Relaxed structures from a DFT study of a neutral Zn atom on In's site in clean InAs(001)-β2(2×4)

They can include metastable forms and reference structures, such as a clean host or a free molecule. Learned potentials proposed many of the starting structures, and made any amorphous part.

A slab (As88H24In75Zn, net moment 1 μB), relaxed in r2SCAN+rVV10 with the first 56 atoms held:
188
Lattice="17.2042 0 0 0 17.2042 0 0 0 30" pbc="T T F"
H 0.987 0 6
H 3.314 0 6
H 7.615 0 6
H 9.589 0 6
H 11.916 0 6
H 16.217 0 6
H 3.314 4.301 6
H 5.288 4.301 6
H 7.615 4.301 6
H 11.916 4.301 6
H 13.89 4.301 6
H 16.217 4.301 6
H 0.987 8.602 6
H 3.314 8.602 6
H 7.615 8.602 6
H 9.589 8.602 6
H 11.916 8.602 6
H 16.217 8.602 6
H 3.314 12.903 6
H 5.288 12.903 6
H 7.615 12.903 6
H 11.916 12.903 6
H 13.89 12.903 6
H 16.217 12.903 6
As 2.15 0 6.994
As 6.452 0 6.994
As 10.753 0 6.994
As 15.054 0 6.994
As 2.15 4.301 6.994
As 6.452 4.301 6.994
As 10.753 4.301 6.994
As 15.054 4.301 6.994
As 2.15 8.602 6.994
As 6.452 8.602 6.994
As 10.753 8.602 6.994
As 15.054 8.602 6.994
As 2.15 12.903 6.994
As 6.452 12.903 6.994
As 10.753 12.903 6.994
As 15.054 12.903 6.994
In 2.15 2.15 8.514
In 6.452 2.15 8.514
In 10.753 2.15 8.514
In 15.054 2.15 8.514
In 2.15 6.452 8.514
In 6.452 6.452 8.514
In 10.753 6.452 8.514
In 15.054 6.452 8.514
In 2.15 10.753 8.514
In 6.452 10.753 8.514
In 10.753 10.753 8.514
In 15.054 10.753 8.514
In 2.15 15.054 8.514
In 6.452 15.054 8.514
In 10.753 15.054 8.514
In 15.054 15.054 8.514
As 12.926 2.096 10.044
As 0.022 2.171 10.043
As 0.023 6.426 10.029
As 8.622 6.419 10.025
As 4.325 6.501 10.025
As 12.924 6.508 10.028
As 4.318 10.705 10.05
As 12.926 10.699 10.043
As 0.022 10.774 10.043
As 0.023 15.029 10.028
As 8.622 15.02 10.025
As 4.325 15.106 10.025
As 12.924 15.111 10.028
As 4.319 2.102 10.051
As 8.631 2.176 10.051
As 8.632 10.779 10.051
In 4.355 4.317 11.498
In 12.969 4.31 11.482
In 0.055 8.592 11.55
In 8.679 8.583 11.538
In 4.353 12.921 11.496
In 12.968 12.913 11.482
In 0.058 17.194 11.55
In 8.678 17.184 11.539
In 0.12 4.306 11.569
In 8.741 4.314 11.584
In 4.419 8.586 11.622
In 13.034 8.595 11.633
In 0.119 12.909 11.568
In 8.743 12.917 11.586
In 4.422 17.188 11.626
In 13.033 17.197 11.634
As 6.526 4.297 13.008
As 15.123 4.33 13.006
As 6.524 12.9 13.004
As 15.123 12.935 13.004
As 2.249 4.348 13.078
As 10.886 4.346 13.081
As 2.22 8.555 13.091
As 6.569 8.597 13.126
As 10.828 8.552 13.095
As 10.887 12.95 13.082
As 2.248 12.953 13.076
As 2.222 17.158 13.093
As 6.572 17.196 13.131
As 10.827 17.153 13.097
As 15.168 8.577 13.157
As 15.169 17.174 13.155
In 2.281 2.166 14.519
In 10.797 2.163 14.52
In 2.273 10.769 14.512
In 10.806 10.766 14.522
In 6.544 2.191 14.585
In 15.139 2.209 14.552
In 6.545 6.402 14.579
In 6.539 10.796 14.58
In 15.133 10.82 14.556
In 6.55 14.997 14.584
In 2.145 6.432 14.696
In 10.928 6.43 14.702
In 15.135 6.386 14.653
In 2.147 15.036 14.698
In 10.93 15.033 14.709
In 15.135 14.985 14.657
As 0.138 2.218 15.992
As 12.94 2.196 15.995
As 0.135 10.826 15.99
As 12.941 10.811 16.003
As 4.392 2.217 16.088
As 8.692 2.226 16.097
As 4.384 6.368 16.093
As 8.696 6.373 16.11
As 4.384 10.826 16.079
As 8.689 10.833 16.084
As 8.699 14.947 16.116
As 4.385 14.979 16.093
As 0.006 6.413 16.293
As 13.067 6.417 16.298
As 0.008 15.016 16.295
As 13.07 15.012 16.302
In 4.351 8.602 17.45
In 8.765 8.615 17.468
In 4.357 17.201 17.472
In 8.732 17.192 17.461
In 13.287 0.142 17.581
In 16.997 0.153 17.568
In 13.265 8.751 17.588
In 16.977 8.758 17.558
In 13.186 4.15 17.745
In 4.452 4.291 17.739
In 4.444 12.902 17.731
In 17.101 4.158 17.756
In 8.641 4.298 17.753
In 13.135 12.757 17.781
In 17.088 12.763 17.759
In 8.679 12.872 17.777
As 2.112 0.007 18.911
As 6.546 -0.001 18.882
As 2.102 8.608 18.889
As 6.545 8.596 18.858
As 10.973 8.696 18.935
As 10.969 17.193 18.914
As 15.147 0.878 19.317
As 2.236 4.274 19.265
As 10.86 4.274 19.277
As 15.141 9.483 19.314
As 10.855 12.82 19.328
As 2.23 12.894 19.262
As 15.141 3.374 19.379
As 6.542 4.281 19.425
As 15.131 11.979 19.378
As 6.537 12.905 19.403
Zn 10.38 10.63 20.238
In 10.276 6.625 20.346
In 2.9 1.982 20.414
In 10.191 1.971 20.415
In 2.864 6.598 20.36
In 2.856 10.59 20.397
In 2.886 15.204 20.385
In 10.217 15.162 20.38
In 6.545 1.873 20.726
In 6.5 6.699 20.68
In 6.417 10.514 20.667
In 6.542 15.306 20.706
As 8.725 9.777 21.81
As 8.638 7.389 22.213
As 4.459 1.223 22.33
As 8.63 1.208 22.327
As 4.426 7.336 22.291
As 4.414 9.817 22.319
As 4.451 15.945 22.307
As 8.642 15.93 22.294

A slab (As88H24In75Zn, net moment 1 μB), relaxed in r2SCAN+rVV10 with the first 56 atoms held:
188
Lattice="17.2042 0 0 0 17.2042 0 0 0 30" pbc="T T F"
H 0.987 0 6
H 3.314 0 6
H 7.615 0 6
H 9.589 0 6
H 11.916 0 6
H 16.217 0 6
H 3.314 4.301 6
H 5.288 4.301 6
H 7.615 4.301 6
H 11.916 4.301 6
H 13.89 4.301 6
H 16.217 4.301 6
H 0.987 8.602 6
H 3.314 8.602 6
H 7.615 8.602 6
H 9.589 8.602 6
H 11.916 8.602 6
H 16.217 8.602 6
H 3.314 12.903 6
H 5.288 12.903 6
H 7.615 12.903 6
H 11.916 12.903 6
H 13.89 12.903 6
H 16.217 12.903 6
As 2.15 0 6.994
As 6.452 0 6.994
As 10.753 0 6.994
As 15.054 0 6.994
As 2.15 4.301 6.994
As 6.452 4.301 6.994
As 10.753 4.301 6.994
As 15.054 4.301 6.994
As 2.15 8.602 6.994
As 6.452 8.602 6.994
As 10.753 8.602 6.994
As 15.054 8.602 6.994
As 2.15 12.903 6.994
As 6.452 12.903 6.994
As 10.753 12.903 6.994
As 15.054 12.903 6.994
In 2.15 2.15 8.514
In 6.452 2.15 8.514
In 10.753 2.15 8.514
In 15.054 2.15 8.514
In 2.15 6.452 8.514
In 6.452 6.452 8.514
In 10.753 6.452 8.514
In 15.054 6.452 8.514
In 2.15 10.753 8.514
In 6.452 10.753 8.514
In 10.753 10.753 8.514
In 15.054 10.753 8.514
In 2.15 15.054 8.514
In 6.452 15.054 8.514
In 10.753 15.054 8.514
In 15.054 15.054 8.514
As 4.318 2.109 10.049
As 12.927 2.102 10.047
As 0.022 2.172 10.044
As 8.632 2.182 10.049
As 0.022 6.425 10.03
As 8.622 6.419 10.024
As 4.324 6.502 10.022
As 12.925 6.51 10.03
As 4.317 10.702 10.048
As 12.927 10.695 10.044
As 0.022 10.771 10.043
As 8.632 10.777 10.049
As 0.022 15.028 10.029
As 8.622 15.02 10.023
As 4.325 15.102 10.024
As 12.924 15.107 10.031
In 4.362 4.323 11.502
In 12.961 4.315 11.491
In 8.673 8.582 11.543
In 4.366 12.916 11.495
In 12.954 12.905 11.483
In 8.673 17.188 11.528
In 0.121 4.307 11.573
In 8.742 4.318 11.588
In 0.06 8.591 11.551
In 4.433 8.584 11.622
In 13.021 8.595 11.64
In 0.128 12.906 11.566
In 8.737 12.915 11.582
In 0.055 17.194 11.55
In 4.424 17.191 11.614
In 13.037 17.198 11.631
As 6.529 4.313 13.01
As 15.123 4.332 13.009
As 6.528 12.882 13.011
As 15.123 12.928 12.998
As 2.251 4.35 13.078
As 10.882 4.362 13.093
As 2.228 8.545 13.084
As 10.821 8.546 13.1
As 6.569 8.596 13.131
As 10.877 12.933 13.088
As 2.257 12.952 13.072
As 2.224 17.165 13.084
As 6.569 17.201 13.12
As 10.825 17.165 13.083
As 15.167 8.573 13.158
As 15.169 17.174 13.164
In 2.286 2.169 14.518
In 10.789 2.17 14.513
In 2.316 10.76 14.495
In 10.718 10.753 14.538
In 15.129 10.817 14.547
In 6.544 2.199 14.569
In 15.136 2.215 14.558
In 6.591 6.407 14.605
In 6.585 10.785 14.611
In 6.545 14.998 14.561
In 15.137 14.971 14.649
In 2.172 6.43 14.705
In 10.861 6.438 14.741
In 15.13 6.386 14.66
In 2.172 15.044 14.681
In 10.902 15.04 14.675
As 0.14 2.225 15.991
As 12.933 2.205 15.993
As 0.158 10.804 15.96
As 12.912 10.774 15.966
As 4.396 2.223 16.08
As 8.685 2.242 16.083
As 4.403 6.382 16.095
As 4.403 10.806 16.085
As 4.394 14.974 16.095
As 8.688 14.955 16.099
As 8.68 6.5 16.19
As 8.677 10.689 16.172
As 0.013 6.391 16.289
As 13.058 6.401 16.292
As 0.021 15.039 16.279
As 13.053 15.042 16.278
In 8.714 0.002 17.437
Zn 8.693 8.597 17.449
In 4.371 0.002 17.455
In 4.443 8.595 17.497
In 17.101 8.731 17.545
In 13.279 0.162 17.589
In 17.003 0.17 17.577
In 13.15 8.723 17.591
In 4.472 4.303 17.73
In 8.631 4.345 17.706
In 0.152 12.783 17.694
In 8.602 12.838 17.696
In 12.907 12.775 17.676
In 4.497 12.884 17.722
In 13.157 4.149 17.765
In 17.114 4.15 17.778
As 6.67 8.601 18.813
As 10.812 8.596 18.78
As 2.123 0.022 18.898
As 6.546 0.004 18.88
As 10.951 0.022 18.894
As 2.164 8.595 18.915
As 15.134 11.877 18.94
As 15.146 9.494 19.193
As 15.145 0.88 19.324
As 2.253 4.282 19.262
As 10.831 4.291 19.261
As 2.313 12.882 19.311
As 10.768 12.872 19.309
As 15.134 3.373 19.382
As 6.554 4.294 19.408
As 6.553 12.879 19.425
In 10.189 6.627 20.348
In 2.911 1.995 20.411
In 10.174 2.004 20.401
In 2.906 6.581 20.4
In 10.158 10.511 20.381
In 2.929 10.557 20.434
In 2.9 15.24 20.386
In 10.183 15.23 20.372
In 6.546 1.898 20.706
In 6.558 6.731 20.652
In 6.555 10.436 20.68
In 6.546 15.298 20.687
As 4.469 1.23 22.322
As 8.623 1.229 22.317
As 4.483 7.33 22.301
As 8.635 7.328 22.298
As 4.492 9.809 22.337
As 8.623 9.81 22.333
As 4.467 15.953 22.307
As 8.625 15.953 22.302

A slab (As88H24In75Zn, net moment 1 μB), relaxed in r2SCAN+rVV10 with the first 56 atoms held:
188
Lattice="17.2042 0 0 0 17.2042 0 0 0 30" pbc="T T F"
H 0.987 0 6
H 3.314 0 6
H 7.615 0 6
H 9.589 0 6
H 11.916 0 6
H 16.217 0 6
H 3.314 4.301 6
H 5.288 4.301 6
H 7.615 4.301 6
H 11.916 4.301 6
H 13.89 4.301 6
H 16.217 4.301 6
H 0.987 8.602 6
H 3.314 8.602 6
H 7.615 8.602 6
H 9.589 8.602 6
H 11.916 8.602 6
H 16.217 8.602 6
H 3.314 12.903 6
H 5.288 12.903 6
H 7.615 12.903 6
H 11.916 12.903 6
H 13.89 12.903 6
H 16.217 12.903 6
As 2.15 0 6.994
As 6.452 0 6.994
As 10.753 0 6.994
As 15.054 0 6.994
As 2.15 4.301 6.994
As 6.452 4.301 6.994
As 10.753 4.301 6.994
As 15.054 4.301 6.994
As 2.15 8.602 6.994
As 6.452 8.602 6.994
As 10.753 8.602 6.994
As 15.054 8.602 6.994
As 2.15 12.903 6.994
As 6.452 12.903 6.994
As 10.753 12.903 6.994
As 15.054 12.903 6.994
In 2.15 2.15 8.514
In 6.452 2.15 8.514
In 10.753 2.15 8.514
In 15.054 2.15 8.514
In 2.15 6.452 8.514
In 6.452 6.452 8.514
In 10.753 6.452 8.514
In 15.054 6.452 8.514
In 2.15 10.753 8.514
In 6.452 10.753 8.514
In 10.753 10.753 8.514
In 15.054 10.753 8.514
In 2.15 15.054 8.514
In 6.452 15.054 8.514
In 10.753 15.054 8.514
In 15.054 15.054 8.514
As 4.318 2.105 10.048
As 12.927 2.098 10.044
As 0.022 2.171 10.043
As 8.632 2.179 10.049
As 0.022 6.427 10.029
As 8.622 6.419 10.023
As 4.325 6.503 10.023
As 12.925 6.508 10.03
As 4.318 10.701 10.049
As 12.927 10.694 10.046
As 0.021 10.772 10.044
As 8.631 10.779 10.048
As 0.022 15.027 10.03
As 8.622 15.021 10.023
As 4.325 15.106 10.024
As 12.924 15.114 10.032
In 4.369 4.32 11.497
In 12.952 4.309 11.484
In 8.673 8.584 11.536
In 4.355 12.919 11.491
In 12.967 12.91 11.479
In 0.06 17.195 11.549
In 8.673 17.186 11.535
In 13.024 -0.001 11.639
In 0.128 4.306 11.567
In 8.736 4.316 11.587
In 0.055 8.591 11.552
In 4.43 8.583 11.625
In 13.028 8.59 11.643
In 0.12 12.906 11.571
In 8.741 12.916 11.581
In 4.433 17.192 11.621
As 6.526 4.297 13.012
As 15.122 4.33 12.996
As 6.523 12.898 12.997
As 15.122 12.93 13.007
As 6.575 0.009 13.133
As 10.879 4.35 13.086
As 2.257 4.355 13.071
As 10.818 8.547 13.098
As 2.225 8.561 13.086
As 6.574 8.585 13.133
As 2.25 12.947 13.075
As 10.887 12.945 13.079
As 2.228 17.15 13.084
As 10.818 17.165 13.1
As 15.168 8.569 13.165
As 15.168 17.179 13.159
In 2.315 2.164 14.493
In 10.717 2.173 14.535
In 15.13 2.221 14.546
In 2.286 10.767 14.519
In 10.786 10.762 14.518
In 6.591 2.201 14.611
In 6.596 6.391 14.605
In 6.543 10.792 14.571
In 15.135 10.814 14.56
In 6.545 15.004 14.564
In 2.178 6.442 14.688
In 10.848 6.432 14.721
In 15.128 6.369 14.655
In 2.163 15.029 14.694
In 10.911 15.032 14.693
In 15.136 14.987 14.653
As 0.158 2.206 15.96
As 12.911 2.192 15.965
As 0.14 10.824 15.992
As 12.933 10.802 15.995
As 4.405 2.224 16.078
As 4.404 6.367 16.09
As 4.396 10.818 16.082
As 8.683 10.819 16.089
As 4.393 14.974 16.094
As 8.687 14.976 16.103
As 8.683 2.354 16.174
As 8.684 6.242 16.193
As 0.02 6.438 16.276
As 13.044 6.439 16.276
As 0.014 14.993 16.288
As 13.062 15 16.289
In 8.704 0.052 17.404
In 8.71 8.549 17.411
In 4.385 0.003 17.454
In 17.09 0.132 17.54
In 4.378 8.592 17.459
In 13.185 0.13 17.557
In 13.271 8.756 17.595
In 17.002 8.769 17.581
In 0.156 4.186 17.695
In 12.875 4.184 17.698
In 4.55 4.295 17.74
Zn 8.603 4.295 17.739
In 4.463 12.893 17.733
In 8.626 12.893 17.742
In 13.163 12.745 17.762
In 17.114 12.75 17.776
As 6.553 0.003 18.883
As 10.918 0.005 18.911
As 15.127 3.277 18.928
As 2.125 8.619 18.896
As 6.553 8.6 18.881
As 10.942 8.611 18.888
As 2.147 17.2 18.92
As 15.147 0.889 19.199
As 10.661 4.284 19.19
As 2.329 4.284 19.293
As 6.666 4.287 19.341
As 15.143 9.483 19.324
As 2.251 12.879 19.27
As 10.837 12.879 19.275
As 15.136 11.976 19.384
As 6.541 12.886 19.423
In 2.924 1.969 20.426
In 10.149 2.006 20.391
In 2.9 6.634 20.388
In 10.175 6.597 20.351
In 2.913 10.585 20.416
In 10.172 10.577 20.407
In 2.904 15.184 20.396
In 10.181 15.192 20.386
In 6.545 1.926 20.681
In 6.546 6.657 20.661
In 6.548 10.475 20.718
In 6.548 15.304 20.694
As 4.488 1.225 22.327
As 8.609 1.23 22.312
As 4.477 7.336 22.3
As 8.621 7.33 22.283
As 4.469 9.817 22.329
As 8.624 9.81 22.326
As 4.467 15.947 22.309
As 8.626 15.952 22.306

A slab (As88H24In75Zn, net moment 1 μB), relaxed in r2SCAN+rVV10 with the first 56 atoms held:
188
Lattice="17.2042 0 0 0 17.2042 0 0 0 30" pbc="T T F"
H 0.987 0 6
H 3.314 0 6
H 7.615 0 6
H 9.589 0 6
H 11.916 0 6
H 16.217 0 6
H 3.314 4.301 6
H 5.288 4.301 6
H 7.615 4.301 6
H 11.916 4.301 6
H 13.89 4.301 6
H 16.217 4.301 6
H 0.987 8.602 6
H 3.314 8.602 6
H 7.615 8.602 6
H 9.589 8.602 6
H 11.916 8.602 6
H 16.217 8.602 6
H 3.314 12.903 6
H 5.288 12.903 6
H 7.615 12.903 6
H 11.916 12.903 6
H 13.89 12.903 6
H 16.217 12.903 6
As 2.15 0 6.994
As 6.452 0 6.994
As 10.753 0 6.994
As 15.054 0 6.994
As 2.15 4.301 6.994
As 6.452 4.301 6.994
As 10.753 4.301 6.994
As 15.054 4.301 6.994
As 2.15 8.602 6.994
As 6.452 8.602 6.994
As 10.753 8.602 6.994
As 15.054 8.602 6.994
As 2.15 12.903 6.994
As 6.452 12.903 6.994
As 10.753 12.903 6.994
As 15.054 12.903 6.994
In 2.15 2.15 8.514
In 6.452 2.15 8.514
In 10.753 2.15 8.514
In 15.054 2.15 8.514
In 2.15 6.452 8.514
In 6.452 6.452 8.514
In 10.753 6.452 8.514
In 15.054 6.452 8.514
In 2.15 10.753 8.514
In 6.452 10.753 8.514
In 10.753 10.753 8.514
In 15.054 10.753 8.514
In 2.15 15.054 8.514
In 6.452 15.054 8.514
In 10.753 15.054 8.514
In 15.054 15.054 8.514
As 4.318 2.102 10.047
As 12.927 2.098 10.044
As 0.02 2.174 10.046
As 0.022 6.426 10.029
As 8.622 6.419 10.024
As 4.325 6.502 10.022
As 12.924 6.508 10.028
As 4.318 10.705 10.047
As 12.926 10.699 10.043
As 0.022 10.774 10.043
As 0.021 15.025 10.032
As 8.622 15.017 10.026
As 4.325 15.109 10.021
As 12.925 15.11 10.029
As 8.631 2.181 10.051
As 8.632 10.778 10.05
In 4.355 4.317 11.492
In 12.969 4.311 11.485
In 8.685 8.582 11.54
In 4.359 12.923 11.487
In 12.97 12.912 11.483
In 0.053 17.194 11.549
In 8.677 17.186 11.533
In 0.108 4.31 11.577
In 8.744 4.319 11.587
In 0.056 8.593 11.55
In 4.423 8.586 11.618
In 13.028 8.595 11.636
In 0.112 12.904 11.577
In 8.747 12.912 11.588
In 4.417 17.19 11.623
In 13.035 17.198 11.633
As 6.522 4.301 13.002
As 15.116 4.346 13.022
As 6.524 12.896 13.001
As 15.117 12.917 13.022
As 2.249 4.344 13.069
As 10.888 4.354 13.084
As 10.827 8.546 13.101
As 2.225 8.553 13.085
As 6.571 8.598 13.122
As 10.893 12.942 13.086
As 2.254 12.963 13.066
As 2.218 17.159 13.091
As 6.568 17.201 13.122
As 10.826 17.156 13.091
As 15.167 8.575 13.155
As 15.167 17.174 13.161
In 2.278 2.167 14.516
In 10.799 2.166 14.513
In 2.301 10.776 14.49
In 10.842 10.758 14.532
In 6.539 2.195 14.576
In 15.13 2.216 14.553
In 6.546 6.404 14.577
In 6.552 10.792 14.581
In 15.107 10.798 14.578
In 6.54 15.002 14.569
In 2.156 6.426 14.685
In 10.962 6.429 14.724
In 15.096 6.405 14.68
In 2.149 15.039 14.697
In 10.928 15.035 14.696
In 15.133 14.98 14.659
As 0.135 2.223 15.989
As 12.933 2.211 15.998
As 0.157 10.832 15.955
As 4.389 2.221 16.082
As 8.688 2.233 16.082
As 4.385 6.376 16.095
As 8.701 6.368 16.094
As 12.943 10.694 16.066
As 4.395 10.822 16.081
As 8.704 10.825 16.078
As 4.386 14.978 16.095
As 8.692 14.965 16.096
As 0.013 6.394 16.272
As 0.009 15.019 16.297
As 13.062 15.017 16.303
As 13.064 6.504 16.357
In 8.72 0.001 17.448
In 4.358 0.002 17.465
In 4.355 8.602 17.465
In 8.74 8.601 17.466
Zn 13.018 8.703 17.465
In 17.098 8.741 17.507
In 13.282 0.155 17.58
In 16.992 0.161 17.567
In 13.17 4.196 17.724
In 4.456 4.296 17.734
In 8.635 4.3 17.743
In 13.088 12.733 17.731
In 17.161 12.754 17.741
In 4.463 12.897 17.731
In 8.627 12.889 17.737
In 17.101 4.158 17.763
As 14.959 9.56 18.841
As 2.111 0.017 18.903
As 6.543 0.004 18.88
As 10.956 0.016 18.903
As 2.124 8.616 18.94
As 6.542 8.604 18.875
As 11.006 8.608 18.872
As 15.142 0.893 19.314
As 2.241 4.282 19.264
As 10.848 4.289 19.267
As 15.129 11.935 19.28
As 2.255 12.893 19.273
As 10.823 12.884 19.289
As 15.122 3.389 19.363
As 6.54 4.289 19.416
As 6.54 12.889 19.42
In 10.197 6.622 20.347
In 2.901 1.99 20.412
In 10.179 1.998 20.407
In 2.893 6.585 20.391
In 2.913 10.607 20.427
In 10.186 10.555 20.385
In 2.888 15.22 20.378
In 10.189 15.216 20.38
In 6.541 1.887 20.716
In 6.548 6.702 20.695
In 6.55 10.481 20.715
In 6.542 15.304 20.696
As 4.46 1.224 22.324
As 8.622 1.228 22.324
As 4.459 7.343 22.303
As 8.641 7.34 22.289
As 4.47 9.826 22.329
As 8.633 9.821 22.315
As 4.453 15.947 22.301
As 8.626 15.952 22.304

A slab (As88H24In75Zn, net moment 1 μB), relaxed in r2SCAN+rVV10 with the first 56 atoms held:
188
Lattice="17.2042 0 0 0 17.2042 0 0 0 30" pbc="T T F"
H 0.987 0 6
H 3.314 0 6
H 7.615 0 6
H 9.589 0 6
H 11.916 0 6
H 16.217 0 6
H 3.314 4.301 6
H 5.288 4.301 6
H 7.615 4.301 6
H 11.916 4.301 6
H 13.89 4.301 6
H 16.217 4.301 6
H 0.987 8.602 6
H 3.314 8.602 6
H 7.615 8.602 6
H 9.589 8.602 6
H 11.916 8.602 6
H 16.217 8.602 6
H 3.314 12.903 6
H 5.288 12.903 6
H 7.615 12.903 6
H 11.916 12.903 6
H 13.89 12.903 6
H 16.217 12.903 6
As 2.15 0 6.994
As 6.452 0 6.994
As 10.753 0 6.994
As 15.054 0 6.994
As 2.15 4.301 6.994
As 6.452 4.301 6.994
As 10.753 4.301 6.994
As 15.054 4.301 6.994
As 2.15 8.602 6.994
As 6.452 8.602 6.994
As 10.753 8.602 6.994
As 15.054 8.602 6.994
As 2.15 12.903 6.994
As 6.452 12.903 6.994
As 10.753 12.903 6.994
As 15.054 12.903 6.994
In 2.15 2.15 8.514
In 6.452 2.15 8.514
In 10.753 2.15 8.514
In 15.054 2.15 8.514
In 2.15 6.452 8.514
In 6.452 6.452 8.514
In 10.753 6.452 8.514
In 15.054 6.452 8.514
In 2.15 10.753 8.514
In 6.452 10.753 8.514
In 10.753 10.753 8.514
In 15.054 10.753 8.514
In 2.15 15.054 8.514
In 6.452 15.054 8.514
In 10.753 15.054 8.514
In 15.054 15.054 8.514
As 4.318 2.102 10.047
As 12.927 2.097 10.043
As 0.022 2.172 10.044
As 0.022 6.425 10.03
As 8.622 6.418 10.024
As 4.325 6.505 10.022
As 12.925 6.51 10.028
As 4.318 10.706 10.047
As 12.927 10.697 10.044
As 0.021 10.77 10.046
As 0.021 15.031 10.032
As 8.623 15.024 10.027
As 4.325 15.101 10.022
As 12.925 15.111 10.029
As 8.632 2.179 10.05
As 8.632 10.777 10.051
In 4.356 4.319 11.489
In 12.963 4.311 11.483
In 8.682 8.58 11.54
In 4.352 12.919 11.496
In 12.971 12.911 11.48
In 8.685 17.19 11.54
In 0.117 4.306 11.572
In 8.746 4.316 11.586
In 0.046 8.587 11.558
In 4.421 8.588 11.619
In 13.035 8.594 11.638
In 0.117 12.907 11.57
In 8.743 12.917 11.581
In 0.051 17.198 11.556
In 4.425 17.186 11.615
In 13.036 17.198 11.634
As 6.523 4.296 12.998
As 15.119 4.33 13.007
As 6.523 12.897 12.999
As 15.122 12.932 13.01
As 2.253 4.353 13.07
As 10.886 4.356 13.084
As 10.829 8.546 13.1
As 2.221 8.56 13.085
As 6.569 8.597 13.122
As 2.247 12.949 13.077
As 10.888 12.947 13.078
As 2.226 17.146 13.082
As 6.571 17.2 13.123
As 10.834 17.162 13.1
As 15.162 8.556 13.175
As 15.164 17.19 13.172
In 2.298 2.159 14.489
In 10.841 2.173 14.528
In 2.279 10.767 14.518
In 10.8 10.763 14.515
In 6.55 2.193 14.578
In 15.1 2.229 14.577
In 6.546 6.398 14.572
In 6.541 10.794 14.577
In 15.13 10.809 14.555
In 6.542 15 14.57
In 2.155 6.44 14.686
In 10.965 6.433 14.724
In 15.092 6.361 14.686
In 2.151 15.03 14.699
In 10.929 15.032 14.697
In 15.134 14.991 14.655
As 0.153 2.216 15.955
As 0.136 10.823 15.991
As 12.935 10.786 16.001
As 4.393 2.216 16.079
As 8.702 2.234 16.073
As 12.934 2.303 16.066
As 4.386 6.374 16.092
As 8.7 6.358 16.088
As 4.391 10.82 16.084
As 8.689 10.83 16.083
As 4.388 14.971 16.096
As 8.694 14.963 16.096
As 0.012 6.428 16.275
As 0.007 15.006 16.296
As 13.066 15.015 16.301
As 13.059 6.327 16.365
In 8.72 0.004 17.442
In 8.725 8.594 17.447
In 17.048 0.157 17.541
In 4.363 8.599 17.464
In 4.366 17.2 17.461
In 13.21 0.167 17.551
Zn 12.886 4.193 17.647
In 13.28 8.703 17.558
In 16.994 8.759 17.568
In 0.046 4.176 17.712
In 4.468 4.292 17.726
In 8.645 4.293 17.745
In 4.457 12.893 17.738
In 8.632 12.893 17.746
In 13.17 12.742 17.754
In 17.102 12.752 17.768
As 14.977 3.321 18.84
As 6.546 0 18.88
As 10.94 0.004 18.92
As 2.114 8.618 18.901
As 6.546 8.602 18.878
As 10.961 8.61 18.898
As 2.127 17.201 18.915
As 15.138 0.932 19.221
As 10.89 4.283 19.222
As 2.271 4.28 19.295
As 15.132 9.467 19.305
As 2.242 12.88 19.268
As 10.843 12.88 19.277
As 6.543 4.286 19.414
As 15.133 11.961 19.379
As 6.542 12.886 19.423
In 10.202 6.579 20.348
In 2.914 1.967 20.419
In 10.182 2.02 20.389
In 2.891 6.624 20.383
In 2.906 10.588 20.413
In 10.181 10.578 20.41
In 2.896 15.187 20.387
In 10.188 15.193 20.39
In 6.548 1.884 20.715
In 6.548 6.696 20.694
In 6.549 10.478 20.721
In 6.549 15.302 20.698
As 4.472 1.216 22.332
As 8.636 1.239 22.313
As 4.462 7.343 22.304
As 8.645 7.321 22.284
As 4.464 9.824 22.327
As 8.629 9.803 22.325
As 4.46 15.938 22.305
As 8.63 15.96 22.307
